DFT results

According to LAK on r²SCAN geometries, a Ga atom (bonded to 3 O and 2 H; to 4 O without the defect; 1.69 Å from the defect) at an O vacancy holding two H (charge 0; as two H on metals; the missing O was bonded to 2 Ga and 1 Zn; nearest metals Ga at 1.7 Å, Ga at 1.9 Å, Zn at 2.0 Å, Zn at 3.8 Å and In at 3.9 Å) in amorphous InGaZnO4 (remark: such values missed their lab check; a learned potential made the glass) has a quadrupole coupling C_Q of ⁷¹Ga of 20.4 MHz. At the r²SCAN+rVV10 level, rearranged OH-terminated amorphous SiO2 with 1.4 OH/nm² replaced by Cl (simulation cell with a 1.45 nm² cross-section parallel to the surface) (remark: one patch of a glass that a learned potential made) shows a mean Bader charge (added Cl bonded to 1 Si) of -0.78 e and a mean Cl-Si bond length (added Cl bonded to 1 Si) of 2.019 Å. According to r²SCAN+rVV10, pinacolborane adsorbed on amorphous Al2O3 with 7.2 OH/nm² (cell footprint 1.11 nm²) (remark: not checked against measurements; includes a surface proton's move; one patch of a glass that a learned potential made; the slab has a lower form) has a molecular adsorption energy (negative if bound) of -1.32 eV. At the HSE06 ΔSCF on r²SCAN geometries level, an O atom (of a hydroxyl; neighbours Zn at 2.02 Å (which has 4 O), In at 2.13 Å (5 O), In at 2.38 Å (5 O); H at 0.970 Å; 0.97 Å from the defect) at interstitial H (charge +1; as a hydroxyl; nearest metals Zn at 2.5 Å, In at 2.5 Å, Zn at 2.7 Å, In at 2.8 Å and Ga at 3.5 Å) in amorphous oxide with a metal composition of In:Ga:Zn = 3:1:2 (remark: a learned potential made the glass; includes a lasting rearrangement of the glass; without the cell's charged background, about 0.2 eV higher per unit of positive charge) shows a core-level O 1s binding-energy shift (relative to its element's mean in the defect-free film) of 2.10 eV. According to HSE06-D3(BJ)//r²SCAN+rVV10, the etch step (*Si)(*SiH)2SiH + HCl(g) → (*Si)(*SiH)2SiCl + H2(g) (HCl replacing H) on Si(110), with one H on each top Si atom (1.25 nm² cell) (remark: not checked against measurements; includes a rearrangement after desorption) has a desorption energy of the gaseous product of -0.68 eV. At the HSE level, a Li interstitial defect in baddeleyite-type hafnium dioxide (in the q = +1 charge state) (remark: rough, as an atom is too loosely held to be harmonic) shows a stretching force constant between Li and O (the nearest O) of 4.7 eV/Å², a stretching force constant between Li and O (the 2nd nearest O) of 2.9 eV/Å², a stretching force constant between Li and O (the 3rd nearest O) of 0.0 eV/Å², a stretching force constant between Li and O (the 4th to 5th nearest O) of -0.6 eV/Å², a stretching force constant between Li and Hf (the nearest Hf) of 5.9 eV/Å² and a stretching force constant between Li and Hf (the 2nd nearest Hf) of 4.6 eV/Å². According to harmonic transition-state theory on rev-vdW-DF2, H2* + O* → OH* + H* on Ru(0001) predosed to 11.8 O per nm² (1.02 nm² of surface per periodic cell) (remark: this method missed its lab check on clean surfaces' barriers) has a log10 of the backward rate constant in s⁻¹ (300 °C, per site at unit coverages) of 1.0. According to HSE, orthorhombic ScRuSi (space group Pnma) (remark: not checked against measurements) has a ballistic conductance per area (across the (001) plane) of 0.532 ×10¹⁵ S/m², a ballistic conductance per area (across the (100) plane) of 0.374 ×10¹⁵ S/m², a ballistic conductance per area (across the (010) plane) of 0.639 ×10¹⁵ S/m², a ballistic conductance per area (across the (110) plane) of 0.579 ×10¹⁵ S/m², a ballistic conductance per area (across the (101) plane) of 0.468 ×10¹⁵ S/m² and a ballistic conductance per area (across the (011) plane) of 0.641 ×10¹⁵ S/m². According to HSE06-D3(BJ)//r²SCAN+rVV10, the reaction Cl* + H* → HCl(g) (recombinative desorption) at neighbouring atoms of two dimers in one row (Si-Cl and Si-H) on otherwise clean silicon (001)-2×1 surface with one carbon atom just beneath the site (cell cross-section 2.36 nm² parallel to the surface) (remark: r2SCAN+rVV10 missed its lab check on barriers; a bare dimer is flat rather than buckled in some state; a state with two lone dangling bonds may have a lower, spin-polarized form) has an activation barrier of 2.76 eV and an overall barrier (largest rise from any state to a later one, desorption included) of 3.12 eV. At the LAK level, trigonal Rb2Hg7 (space group P-3m1) (r2SCAN-relaxed structure) shows a mean Fermi velocity of 6.79 ×10⁵ m/s. At the DD-r²SCAN level, In on Ga's site next to a vacancy of N in wurtzite GaN (space group P63mc) (net spin 0 μB at charge +1 and 1 μB at charge 0) (remark: the carrier changes its orbital on the way; such barriers missed their lab check, and real ones can be far lower) shows a Marcus capture barrier (electron capture at charge +1) of 0.02 eV and a Marcus capture barrier (hole capture at charge 0) of 2.35 eV. At the rev-vdW-DF2 level, NH2NH adsorbed on Mo(110) precovered with 7.1 NH per nm² (1.12 nm² cell) (remark: this method missed its lab check on clean surfaces; the layer rearranges into a lower form than its reference; the layer has a lower arrangement that the search missed; the search may have missed a lower arrangement of the layer) shows a formation energy (against NH3(g) and H2(g)) of 0.23 eV and a change in adsorption energy from the clean surface (positive if weaker) of 0.61 eV.